Calculations on UO2Br (space group Cmcm) (+2.4% uniaxial strain along [100]) with HSE06+D3(BJ) yield a theoretical E_gap of 2.38 eV.
With HSE06, we obtain for MgZn3Hg2Te6 (space group C2, #5) (-1.6% isotropic strain within the (001) plane) a theoretical E_gap of 1.52 eV.